When a neutral As vacancy (site 2 of 6) in Ga3Al2BAs6 [P3m1] (48-atom cell, from the pure elements) is calculated with MACE-MPA-0 (machine-learned potential), the formation energy E_f is 3.10 eV.

When a neutral indium monovacancy (site 5 of 5) in In4As3Sb [P1] (32-atom cell, from the pure elements) is calculated with DFT-PBEsol (remark: doubtful), the formation energy E_f is 3.18 eV.

When a neutral copper monovacancy (site 1 of 3) in Ag4Cu3 [R3m] (28-atom cell, Ag-rich) is calculated with DFT-r2SCAN (remark: doubtful: the reference from which the result counts may be unsound), the formation energy E_f is 0.93 eV.

We ran DFT-PBEsol on neutral gold on the zinc site in Sr2Au3ZnGa4 [P-4m2] (40-atom cell, from the pure elements) and found that its formation energy E_f is -0.55 eV.

When a neutral Ag-on-Al antisite (site 4 of 4) in AgCuAl4 [P3m1] (24-atom cell, from the pure elements) is calculated with OFR2, the formation energy E_f is 0.17 eV.

When a neutral Pb-on-Sn antisite in Mg2PbSnSe4 [Pmm2] (32-atom cell, from the pure elements) is calculated with DFT-HSE06, the formation energy E_f is -0.44 eV.

We ran r2SCAN+SOC on neutral zirconium on the platinum site (next to 4 Mg and 4 Zr) in Mg2ZrPt3 [P-3m1] (36-atom cell, from the pure elements) (remark: doubtful: it includes the strain energy of another functional's geometry) and found that its formation energy E_f is 2.68 eV.

We ran rMS-RPBEl on neutral aluminum on the platinum site (site 2 of 3) in Y2Pt4Al3Ge [P-4m2] (30-atom cell, from the pure elements) (remark: doubtful: it includes the strain energy of another functional's geometry) and found that its formation energy E_f is 1.46 eV.

We ran DFT-PBEsol on a neutral nickel monovacancy (site 1 of 2) in Y2Ni2Te [P-6m2] (35-atom cell, from the pure elements) and found that its formation energy E_f is 1.04 eV.

We ran DFT-PBEsol on the neutral oxygen self-interstitial in HfGeO4 (hafnium germanate) [P21212] (24-atom cell, from the pure elements) and found that its formation energy E_f is 1.87 eV.

When a neutral silver monovacancy in Ba3MgAg2 [P4/mmm] (24-atom cell, from the pure elements) is calculated with WC (remark: doubtful: it includes the strain energy of another functional's geometry), the formation energy E_f is 1.00 eV.

We ran OFR2 on neutral aluminum on the copper site (13-fold site) in IrAgCu2Al4 [P3m1] (32-atom cell, from the pure elements) (remark: doubtful: it includes the strain energy of another functional's geometry) and found that its formation energy E_f is 0.31 eV.

We ran DFT (LDA) on the neutral gallium self-interstitial in InGa3Al2N6 [C222] (24-atom cell, from the pure elements) (remark: doubtful: it includes the strain energy of another functional's geometry) and found that its formation energy E_f is 7.33 eV.

We ran optPBE-vdW on a neutral Si vacancy in MnP-type NiSi [Pnma] (32-atom cell, Si-rich) (remark: doubtful: it includes the strain energy of another functional's geometry) and found that its formation energy E_f is 1.31 eV.

When a neutral Se vacancy (4-fold site) in Cs2Li2ThSe4 [C2/m] (27-atom cell, from the pure elements) is calculated with DFT-r2SCAN, the formation energy E_f is 5.03 eV.

We ran DFT-HSE06 on neutral aluminum on the zinc site (next to 3 Al and 6 Mg) in MgZnAl [P31m] (27-atom cell, from the pure elements) (remark: doubtful: it includes the strain energy of another functional's geometry) and found that its formation energy E_f is 0.18 eV.

We ran DFT-PBEsol on a neutral Sc-on-Cu antisite in Sc2Rh4Cu2B [I4/mmm] (36-atom cell, from the pure elements) and found that its formation energy E_f is -0.10 eV.

When a neutral Hf vacancy in VHfTaC3 [P3m1] (24-atom cell, from the pure elements) is calculated with PET-OMat-S (machine-learned potential), the formation energy E_f is 6.01 eV.

When a neutral palladium monovacancy (next to 3 Au, 4 Pd and 5 Pt) in Pt3Pd4Au [C2/m] (32-atom cell, from the pure elements) is calculated with SevenNet-0 (machine-learned potential), the formation energy E_f is 0.98 eV.

When neutral boron on the phosphorus site in B2NP [P-4m2] (64-atom cell, from the pure elements) is calculated with MACE-MPA-0 (machine-learned potential) (remark: doubtful: it relaxed to a cell whose proportions differ from the given one's by over 8%), the formation energy E_f is 0.00 eV.

We ran r2SCAN+rVV10 on a neutral Zr-on-Hf antisite (next to 1 C and 5 N) in HfZrCN [P4mm] (48-atom cell, from the pure elements) and found that its formation energy E_f is -0.07 eV.

We ran DFT-HSE06 on a neutral Al vacancy (site 5 of 6) in Ga2Al6N7P [P3m1] (48-atom cell, from the pure elements) (remark: doubtful: it includes the strain energy of another functional's geometry) and found that its formation energy E_f is 1.43 eV.

When a neutral gallium monovacancy (9-fold site) in Hf3Co2Ga4 [P3] (27-atom cell, from the pure elements) is calculated with DFT-HSE06 (remark: doubtful: it includes the strain energy of another functional's geometry), the formation energy E_f is 1.61 eV.

When a neutral boron monovacancy (4-fold site) in IrB3 [P-6m2] (72-atom cell, Ir-rich) is calculated with DFT-HSE06 (remark: doubtful: it includes the strain energy of another functional's geometry), the formation energy E_f is 0.34 eV.

When a neutral Te-on-Se antisite (site 4 of 6) in Hf4SSe6Te [Cm] (36-atom cell, from the pure elements) is calculated with rev-vdW-DF2 (remark: doubtful: it includes the strain energy of another functional's geometry), the formation energy E_f is 0.84 eV.

When the neutral carbon self-interstitial in cubic dititanium carbide (24-atom cell, Ti-rich) is calculated with AM05 (remark: doubtful: it includes the strain energy of another functional's geometry), the formation energy E_f is 0.21 eV.

When the neutral oxygen self-interstitial in BaSr2O [Fd-3m] (32-atom cell, from the pure elements) is calculated with DFT (LDA) (remark: doubtful: it includes the strain energy of another functional's geometry), the formation energy E_f is -5.84 eV.

When a neutral Zr vacancy (12-fold site) in Zr4MoIn3 [P4/mmm] (32-atom cell, from the pure elements) is calculated with DFT-r2SCAN, the formation energy E_f is 1.01 eV.

When neutral palladium on the titanium site in Ti4PdS8 [I-4m2] (26-atom cell, from the pure elements) is calculated with vdW-DF3-opt1, the formation energy E_f is 3.48 eV.

When a neutral Y vacancy (next to 16 Ga) in Y2PdGa7 [P4mm] (30-atom cell, from the pure elements) is calculated with PET-MAD-S 1.6 (machine-learned potential), the formation energy E_f is 2.65 eV.

We ran SevenNet-l3i5 (machine-learned potential) on a neutral In vacancy in MnAgIn2Se4 [I-42m] (32-atom cell, from the pure elements) and found that its formation energy E_f is 0.52 eV.

We ran DFT (LDA) on a neutral gallium monovacancy in InGaAl4Sb6 [Pm] (48-atom cell, from the pure elements) (remark: doubtful: it includes the strain energy of another functional's geometry) and found that its formation energy E_f is 2.38 eV.